First-principles data

DFT-r2SCAN gives Ge on Cu's site in Cu (space group Fm-3m) (108-site supercell) a Bader charge on Ge of -0.02 e, a shortest germanium-copper distance of 2.55 Å, a distance of the germanium atom from its nominal lattice position of 0.00 Å, a Ge coordination number (CN) of 12, an Ω_rel of 3.5 Å³ and a one-third of the trace of the elastic dipole tensor of 3.5 eV.
DFT-r2SCAN gives an In atom (bonded to 5 O; 2.52 Å from the defect) at interstitial H (charge +1; as a hydroxyl; nearest metals Ga at 2.3 Å, In at 2.5 Å, In at 2.5 Å, Ga at 2.6 Å and Ga at 2.8 Å) in amorphous mixed oxide of indium, gallium and zinc in the atomic proportions 1:4:1 (remark: such values missed their lab check, which had only other elements; a learned potential made the glass) a ¹¹⁵In NMR quadrupolar coupling parameter C_Q of 206 MHz and a η (EFG) of 0.32.
DFT-r2SCAN predicts that an H atom (neighbours In at 1.87 Å (which has 5 O), In at 1.99 Å (5 O); nearest O at 2.45 and 2.66 Å) at an O vacancy holding one H (charge +1; as H on metal; the missing O was bonded to 4 In; nearest metals In at 1.9 Å, In at 2.1 Å, In at 2.4 Å, In at 2.6 Å and In at 3.3 Å) in amorphous In-Zn oxide (In:Zn = 2:1) (remark: such values missed their lab check, which had only other elements; a learned potential made the glass) has a NQCC C_Q for ²H of 0.057 MHz and a η (EFG) of 0.13.
DD-r2SCAN predicts that an O self-interstitial (O_i) in cubic Y2O3 (space group Ia-3) (net spin moment: 1 μB for charge -1, 0 μB for charge -2) (remark: one charge is never the lowest (negative U); such values missed their lab check) has a vertical emission energy for radiative capture of an electron by the defect in charge state -1 of 2.68 eV and a vertical optical ionization energy, electron to the conduction band, initial charge state -2 of 5.85 eV.
r2SCAN ΔSCF predicts that a Hf atom (bonded to 1 H at 1.99 Å and 6 O at 2.04 to 2.39 Å; bonded to the added H; 2.7 Å into the orthorhombic Hf0.5Zr0.5O2 from the electrode's outer plane that the polarization points towards) at H on O's site (1.9 Å into the orthorhombic Hf0.5Zr0.5O2 from the electrode's outer plane that the polarization points towards) in a stack of orthorhombic Hf0.5Zr0.5O2 sandwiched between two TiN(111) electrodes with 5.6 extra O/nm² (remark: atoms' shifts narrowly missed their lab check; one small model of the interface; the oxide has a head-to-head domain wall; without the defect, a final state screened by an electron from the metal, up to 1 eV under the poorly screened one; a final state screened by an electron from the metal, up to 1 eV under the poorly screened one; the frozen core made Hf's shifts 21% too large in test molecules) has a Hf 4f CLS vs. the same atom with the defect absent of -1.11 eV.
r2SCAN molecular dynamics gives one impact of a neutral 25 eV Ar atom on silicon (111) terminated atop every surface silicon atom by hydrogen, with 5.2 hydrogen per nm² exchanged for bromine (normal-incidence trajectory, lateral offset 0.73 Å from Br (2.2 Å above top) and 0.72 Å from Si (at top), T = 0 K, depths from the top host atom (positive into the slab)) (remark: one trajectory, not a mean) a distance from the impinging particle to its closest neighbor after 39.4 fs of simulation time of 2.53 Å, a distance from the impinging particle to its closest neighbor after 49.8 fs of simulation time of 2.20 Å, a distance from the impinging particle to its closest neighbor after 62.9 fs of simulation time of 2.29 Å, a distance from the impinging particle to its closest neighbor after 76.1 fs of simulation time of 2.92 Å, a distance from the impinging particle to its closest neighbor after 87.1 fs of simulation time of 3.54 Å and a distance from the impinging particle to its closest neighbor after 98.1 fs of simulation time of 4.16 Å.
HSE06 on r2SCAN+rVV10 geometries predicts that Ca-substituted polar orthorhombic ZrO2 with Ca on 6.25% of cation sites and 3.12% of the O sites vacant to compensate it ((001) film with εxx = εyy = 0% in the film plane, one Zr30Ca2O62 SQS supercell, all polar units switched together via the tetragonal phase) (remark: not checked against measurements; the polar phase is strongly distorted; the reversed state isn't stable) has a barrier for reaching the tetragonal structure of 8.8 meV per formula unit.
RPBE gives diffusion of Re along the fcc Ir Σ5 (310)[001] symmetric tilt GB (remark: the same calculation in r2SCAN missed its lab check; may depend on the cell's width) a diffusion barrier of the Re interstitial or interstitialcy along [1-30] of 0.87 eV.
binary-encounter-Bethe (BEB) theory on G0W0 levels//ωB97X-D3(BJ) gives gaseous InPhCl2 (name: dichloro(phenyl)indium) (remark: not checked against measurements) an electron-impact TICS at 10 eV of 0.0673 Å², an electron-impact TICS at 12 eV of 0.983 Å², an electron-impact TICS at 15 eV of 4.05 Å², an electron-impact TICS at 20 eV of 9.51 Å², an electron-impact TICS at 30 eV of 17.0 Å² and an electron-impact TICS at 50 eV of 23.2 Å².
HSE06 ΔSCF on r2SCAN+rVV10 geometries gives a Cl atom (in Cl2HSi; bonded to Si; Cl-Si 2.11 Å) of reacted SiHCl3 (split into Cl2HSi (on O) and Cl (on In)) on clean (111) facet of bixbyite-structured In2O3 (adsorbed at a surface density of 0.56 × 10¹⁴ per cm²) (remark: not checked against measurements; other products may be lower) a chemical shift ΔEb of the chlorine 2p3/2 binding energy relative to chlorine bonded to silicon in SiHCl3 vapour of -0.83 eV.
HISS gives interstitial O in loosely packed, low-density amorphous InGaZnO4 (5.53 g/cm³) (at a site where it rests at charge 0 as a peroxide ion, with O bonded to Zn at 2.00 Å, In at 2.16 Å, and O bonded to Zn at 2.06 Å, Zn at 2.11 Å, In at 2.28 Å, Fermi level at the conduction band minimum, against ½O2) (remark: a learned potential made the glass; not checked against measurements, and a related check on crystals missed; a single hole may be bound too weakly; one site in one model) a formation energy at charge -1 of -0.14 eV.
r2SCAN+rVV10 predicts that a free-standing (101) film of 8 cation layers cut from polar orthorhombic (Pca21) ZrO2 (polar axis c, with 1 HCl taken up on each face per 37 Å² cell, faces named by its polarization as cut) (remark: not checked against measurements; the film left that phase as it relaxed, and what it became depends on the search; sensitive to the arrangement of H; the k-mesh can miss a band edge) has an ionization energy of the negative polar surface of 7.87 eV and an electron affinity of the negative polar surface of 3.61 eV.
r2SCAN+rVV10 gives a shorted capacitor of wurtzite Al0.67Sc0.33N (0001) between Ti-ended TiN(111) electrodes (8 cation planes thick, ordered alloy with zigzag chains of the rarer cation, rock-salt TiN strained to fit the film, single domain, with Ga in place of all the outermost cations at its top interface, polarized away from the top interface, planes counted from the interface that the polarization points away from) (remark: not checked against measurements; the electrode is strained by up to 5.6%; an interface reacted) an out-of-plane polar cation–anion displacement in cation layer 1 of 0.87 Å, an out-of-plane polar cation–anion displacement in cation layer 2 of 0.56 Å, an out-of-plane polar cation–anion displacement in cation layer 3 of 0.58 Å, an out-of-plane polar cation–anion displacement in cation layer 4 of 0.58 Å, an out-of-plane polar cation–anion displacement in cation layer 5 of 0.58 Å and an out-of-plane polar cation–anion displacement in cation layer 6 of 0.58 Å.
r2SCAN with half a core hole gives an O atom (neighbours Zn at 1.96 Å (which has 4 O), Zn at 1.97 Å (4 O), Zn at 2.02 Å (5 O), In at 2.14 Å (6 O)) in amorphous indium-zinc oxide (1:5 In:Zn) (sample 5, generated by quenching, no defect introduced, smeared by 1 eV, energy axis anchored to the peak position measured for ZnO) (remark: not checked against measurements; a learned potential made the glass) an O K-edge XANES peak height (absolute cross section, peak 1 of 3) of 0.97 Mb, a maximum cross-section σ_max of O K-edge absorption peak 2 of 3 of 1.17 Mb and an oxygen K-edge X-ray absorption cross section at peak 3 of 3 of 0.47 Mb.
DFT-r2SCAN predicts that an O atom (bonded to 3 Ga; 2.65 Å from the defect) at an O vacancy (charge 0; the missing O was bonded to 3 Ga; nearest metals Ga at 1.3 Å, Ga at 1.4 Å, Ga at 3.0 Å, Ga at 3.2 Å and Ga at 3.5 Å) in amorphous gallium-zinc oxide (5:1 Ga:Zn) (remark: not checked against measurements; a learned potential made the glass; includes a lasting rearrangement of the glass; with the core hole its sign may differ) has an O 1s binding energy shift in the initial-state approximation, relative to the O mean in the pristine film of 0.00 eV and an O 1s BE shift (initial state only, same atom, defective minus pristine) of 0.21 eV.
LC-ωPBE-D3(BJ)/SMD//B3LYP-D4 gives F⁻ attack, with NH4⁺, on the Si-Si bond of SiH2-Si in water, at an edge site of a ten-atom Si cluster capped with H that models a Si(100) surface (3 extra explicit H2O, [preassociated etchant] = 1 M, associative mechanism) (remark: this method missed its lab check; the change with temperature is unreliable) a log₁₀(k_TST/s⁻¹) per bond (80 °C, [preassociated etchant] = 1 M) of -6.3.
r2SCAN+rVV10 with HSE06 band edges predicts that a Sn-for-Mo substitution (Sn_Mo) in hexagonal MoTe2 (remark: such peaks were too low in GaN) has a PL band maximum ħω_max for radiative capture of a CBM electron in charge state 0 of 0.59 eV.
DFT (LDA) predicts that monoclinic (P21/c) Hf0.5Zr0.5O2 with uncompensated vacancies on 1.56% of the O sites (clamped to the polar phase's (001) plane at +2% biaxial strain, in its own lowest orientation, one quasi-random Hf16Zr16O63 cell) (remark: not checked against measurements) has a total energy relative to the ferroelectric orthorhombic (Pca2_1) film of -68.7 meV per formula unit.
rev-vdW-DF2 gives AlCl adspecies on the Al termination of NiAl(100) a change in zero-point energy upon adsorption of 0.04 eV, an adsorbate net charge from Bader charge analysis of -0.09 e, an adsorption-induced work function shift Δφ for a surface area of 1.0 nm² per adsorbate of 0.88 eV and a highest harmonic wavenumber of the adsorbate of 513 cm⁻¹.
DD-PBE0 on HSE06 geometries predicts that an Al-for-Zr substitution next to a F-for-O substitution (Al_Zr–F_O) in ordered Hf0.5Zr0.5O2 (space group Pc) (polar orthorhombic phase, Hf and Zr in alternate (001) planes, charge -1, spin 1/2, on the O site with 1 Hf and 2 Zr at a mean 2.11 Å, about C1 symmetry, nucleus: Zr with 7 O at 2.06 to 2.29 Å, 3.49 Å from the atom with the most spin) (remark: hardly checked against measurements for such a metal; much of the isotropic part may be the PAW potential's error; the isotropic part is numerically unsure by about 3 MHz; the orbital term is left out, and may be large; the isotropic part lacks core polarization) has an isotropic hyperfine parameter a for zirconium-91 of 12.7 MHz.
DFT-HSE06 predicts that a C-for-Al substitution next to a Mg-for-Al substitution (C_Al–Mg_Al) in alpha-Al2O3 (space group R-3c) (charge +1, spin 1/2, about C1 symmetry, nucleus: O with 2 Al at 1.82 to 1.91 Å and 1 Mg at 1.96 Å, with the most spin) has a principal component of A(¹⁷O) with the smallest absolute value of 77.2 MHz, an intermediate-magnitude principal value of the ¹⁷O hyperfine tensor of 78.1 MHz, a largest-magnitude principal value of the ¹⁷O hyperfine tensor of -297 MHz and a core-polarization contribution to the ¹⁷O isotropic hyperfine coupling constant of 104 MHz.
RPBE on rescaled rev-vdW-DF2 geometries gives inward diffusion of P at the W(110) surface (1.8 P atoms/nm², from its most stable site on the surface to that 2.15 to 4.3 Å deep) (remark: not checked against measurements; the saddle leads to a state with a displaced host atom) an overall barrier height excluding zero-point energy of 8.33 eV.
optB86b-vdW on r2SCAN geometries gives dissolved Sb in TiSi (space group Pnma) (rich limits set by the pure elements or spontaneous vacancies, ignoring other compounds) (remark: the same calculation in r2SCAN missed its lab check) an equilibrium activation energy Q for diffusion via Si vacancies in the Ti-rich limit, measured from its lowest-energy site of 4.04 eV and an activation energy for Si-vacancy-mediated diffusion at equilibrium under Si-rich conditions, referenced to the most stable site of 5.59 eV.
binary-encounter-Bethe (BEB) theory on G0W0 levels//ωB97X-D3(BJ) gives gaseous RuEt(CO)2 (name: dicarbonyl(ethyl)ruthenium) (remark: not checked against measurements) a maximum total electron ionization cross section σ_max of 18.9 Å² and a peak position of the electron-impact ionization cross section of 79 eV.